Computed values

Sc2BiLaO6 in P3m1, no. 156 | DFT-PBE | m_h* (harmonic average over directions) 1.626 m₀
Y2MnSe4 in P3m1, at 1.5 GPa | DFT-PBEsol | volume per atom 30 Å3/atom
NbSSe in P-6m2, no. 187, (0001)-plane biaxial strain: -1.5% | PBE+D3(BJ) | a-axis lattice constant 3.308 Å | lattice parameter c 23.89 Å | ρ_calc 5.983 g/cm³ | average nearest-neighbor distance ⟨d_NN⟩ 2.518 Å | shortest bond length from Se to its first coordination sphere 2.572 Å | longest Se–neighbour distance in the first coordination sphere 2.573 Å
TiSi4C5 in I-4m2, no. 119 | vdW-DF-C09 | ΔH_f -0.2 eV per atom
In3AlGa2Se6, sheet, +2.4% biaxial strain in its plane | PW91 | effective mass of electrons 0.18 m₀
MoSSe, 2D slab, +6% equibiaxial in-plane strain | HSE06@PBE | computed min. direct gap 1.389 eV
Ti3Zr3C2N4 in Cm, no. 8, +2% [010] uniaxial strain | PET-MAD-S 1.6 (machine-learned potential) | volume per atom 11 Å3/atom
Al2YLaO6 in I-42m, no. 121, (001)-plane biaxial strain: -2.4% | DFT-PBEsol | strain energy 14.46 meV/atom | ⟨σ_∥⟩ (tension positive) -9.518 GPa
SnSiO4 in I41md, no. 109 | HSE06@PBE | computed min. direct gap 4.289 eV
Ga2BeO4 in P21/m, no. 11, (001)-plane biaxial strain: +1.2% | PET-OMat-S+D3(BJ) (machine-learned potential) | lowest optical-branch frequency at the BZ center (negative for an imaginary mode) 76.22 cm^-1
IrVAg3O5 in P1, no. 1 | PBE+U | a-axis lattice constant 5.551 Å | unit-cell parameter b 7.306 Å | lattice parameter c 7.885 Å
Rb2MgZnF6 in P4/mmm | HSE06@PBE | computed energy gap 7.1 eV
hexagonal Gd2O3 | PW91 | largest single-site spin moment (m_max) 6.903 μ_B
WSnO5 in Pmn21, no. 31 | DFT (LDA) | volume per atom 14 Å3/atom
AlGaN2 in P3m1, no. 156, P3m1 ordered phase, 12% dissimilar pairs | DFT (LDA) (remark: doubtful: it includes the strain energy of another functional's geometry) | ΔH_f -1.4 eV per atom
ReTiS2Se2, 2D slab | DFT-PBE (remark: doubtful) | vacuum work function 5.6 eV